Simulation summary

ordered PbS0.25Se0.375Te0.375 (space group Pmm2); r2SCAN+rVV10; theoretical band gap 0.70 eV
Sr2Pd4As2SbP (space group P4mm), +0.8% biaxial strain in the (100) plane; PBE; theoretical band gap 0.00 eV
LiF (space group F-43m), at 6 GPa; HSE06@PBE; theoretical band gap 10.47 eV [lab value: LiF (rock salt, Fm-3m) at ambient pressure: band gap 13.7 eV (mostly low-temperature values)]
Ba2TiSnO6 (space group Fm-3m); HSE06; theoretical band gap 4.55 eV
CsCl (space group Pm-3m); HSE06@PBE; theoretical band gap 6.53 eV [lab value: band gap 8.3 eV]
Co6ZnGeC2 (space group P4/mmm), +1.6% biaxial strain in the (001) plane, other dimensions held; PBEsol; theoretical band gap 0.00 eV
MgAl2SiO6 (space group P-3m1), biaxial ε_∥ = -1.5%, (0001) plane; GW (G0W0@PBEsol); theoretical band gap 4.56 eV
zinc-blende MgSe (space group F-43m); HSE06@PBE; theoretical band gap 3.56 eV [lab value: band gap 4.0 eV (zincblende)]
BaLa2TiO6 (space group R32), 2 GPa; LDA; theoretical band gap 2.11 eV
ordered In0.5Al0.5P0.5As0.5 (space group Pmm2), biaxial ε_∥ = +3%, (001) plane; PBE0@PBE; theoretical band gap 2.14 eV
ordered Cd0.5Zn0.5O (space group P3m1), biaxial ε_∥ = +3%, (0001) plane; r2SCAN; theoretical band gap 0.33 eV
AlB3As4 (space group Amm2); LDA; theoretical band gap 0.27 eV
AlTaO4 (space group P-421m); BLYP; theoretical band gap 3.42 eV
VW (space group Cmmm), biaxial ε_∥ = -1.5%, (001) plane; PBE; theoretical band gap 0.00 eV
ordered Zr0.2Hf0.8N (space group R-3m); PBE; theoretical band gap 0.00 eV
MgCdBr4, sheet; HSE03; theoretical band gap 4.53 eV